* MgCuIn2 in #63: r²SCAN interband imaginary permittivity ε″ at 3 eV 12, interband imaginary permittivity ε″ at 5 eV 3.0
* Sr2SmCu2NbO8 in #140: r²SCAN AFM transition temperature TN with 4f local moments omitted 245 K, mean-field transition temperature TMF without 4f moments 407 K, Curie-Weiss temperature ΘCW (4f moments not included) -310 K
* Sr2CrF6 in #136: r2SCAN+U volume 17 Å³ per atom
* C13H11N3O in #2: r2SCAN+rVV10 occupation n_2p per C atom 2.7, VBM-referenced center of mass of the occupied C 2p partial DOS -4.88 eV, occupation n_1s per H atom 0.7, VBM-referenced center of mass of the occupied H 1s partial DOS -5.31 eV, occupation n_2p per O atom 4.7, VBM-referenced center of mass of the occupied O 2p partial DOS -3.22 eV
* Mg4ZrRh5 in P4/mmm: r²SCAN width of the photon-energy range with hyperbolic dispersion 0.00 eV, mean imaginary part of the interband dielectric function from 800 to 2500 nm 30
* Zr4BTe4 in #12: r²SCAN average volume of zirconium atoms by Bader partitioning 15.2 Å^3, average volume of boron atoms by Bader partitioning 19.1 Å^3, average volume of tellurium atoms by Bader partitioning 35.6 Å^3
* Sc2Rh5Si3 in #36: r²SCAN nearest-neighbour Rh–Si distance 2.33 angstrom, nearest-neighbour Sc–Si distance 2.66 angstrom, nearest-neighbour Sc–Rh distance 2.75 angstrom
* KBaGaF6 in #149: r²SCAN occupation n_3p per K atom 6.0, VBM-referenced center of mass of the occupied K 3p partial DOS -9.04 eV, occupation n_5p per Ba atom 5.9, VBM-referenced center of mass of the occupied Ba 5p partial DOS -8.58 eV, occupation n_4s per Ga atom 0.4, VBM-referenced center of mass of the occupied Ga 4s partial DOS -4.26 eV
* Mg6Pd5Bi in #71: r²SCAN width of the photon-energy range with hyperbolic dispersion 0.00 eV, mean imaginary part of the interband dielectric function from 800 to 2500 nm 44
* Y2NiZnC in P4/mmm: r²SCAN occupation n_2p per C atom 3.5, mean energy of the filled carbon 2p states measured from the Fermi level -3.55 eV
* Na2AuSb in Cmcm: HSE06 calculated Eg (direct) 0.72 eV, calculated E_gap with SO coupling 0.53 eV, calculated smallest same-k valence-to-conduction gap with SOC 0.61 eV
* CsK2Yb(PO4)2 in #164: r²SCAN shear modulus of elasticity 36.2 GPa, Young's modulus 91.0 GPa, Poisson coefficient 0.26, volumetric mass density 4.38 g/cm³, B 57.2 GPa, universal anisotropy 1.3
* GdI in #166: r2SCAN+rVV10 DOS(EF) 0.20 per eV per atom
* SrMnFeAs2 in #119: r²SCAN DOS(EF) 0.080 per eV per atom
* Rb2Cu2TiS4 in #132: r2SCAN shifted to the HSE06 gap refractive index n (λ → ∞) 2.26, electronic contribution to the dielectric constant 5.12, RI at 589 nm 2.42, Δn (long-wavelength limit) 0.196, birefringence Δn at 589 nm 0.260, Vd 9.4
* SmCuCd in #189: r²SCAN elastic constant C11 107 GPa, elastic constant C12 51.2 GPa, elastic constant C13 65.2 GPa, elastic constant C33 92.1 GPa, elastic constant C44 39.2 GPa
* Sr4Ag2O in #139: r²SCAN resistivity–mean free path product along the worst axis 63.7 ×10⁻¹⁶ Ω m²
* ZrCd in P4/nmm: r²SCAN DOS(EF) 0.70 per eV per atom
* CuAu2GeTe4 in #82: r2SCAN+rVV10 (remark: metallic, and in good metals electrons carry most of the heat) B/G ratio 3.74, compressional wave velocity 3.31 km s⁻¹, shear-wave speed cs 1.47 km s⁻¹, mean acoustic wave velocity 1.66 km s⁻¹, characteristic Debye temperature Θ 162 K, lower limit of lattice thermal conductivity 0.37 W m-1 K-1
* Ni6Sn2P in #189: r²SCAN interband imaginary permittivity ε″ at 0.5 eV 21, interband imaginary permittivity ε″ at 0.75 eV 26, interband imaginary permittivity ε″ at 1 eV 31, interband imaginary permittivity ε″ at 1.25 eV 41, interband imaginary permittivity ε″ at 1.5 eV 44, interband imaginary permittivity ε″ at 2 eV 23
* Ca3GeCl8 in #166: r2SCAN+rVV10 average volume of calcium atoms by Bader partitioning 13.2 Å^3, average volume of germanium atoms by Bader partitioning 16.7 Å^3, average volume of chlorine atoms by Bader partitioning 32.8 Å^3
* CrNb2Se4 in #12: r²SCAN nearest-neighbour Nb–Se distance 2.56 angstrom, nearest-neighbour Cr–Se distance 2.60 angstrom
* NH4LaCl4 in #88: r2SCAN shifted to the HSE06 gap E_onset (direct absorption, α = 1/μm) 5.83 eV, calculated onset energy in excess of the band gap Eg 0.16 eV, E_onset (direct absorption, α = 10/μm) 6.00 eV, direct absorption coefficient at 589 nm 0.00 per μm, photovoltaic efficiency limit of a 0.5 μm film from direct optical transitions 0.0 %
* BaCoPuO5 in #15: r2SCAN+U electric field gradient Vzz at Ba 21.2 ×10²¹ V/m², EFG asymmetry (Ba) 0.20, abs(CQ) for Ba 121 MHz, highest nuclear quadrupole resonance frequency of barium 60.8 MHz, electric field gradient Vzz at Co 1.83 ×10²¹ V/m², EFG asymmetry (Co) 0.69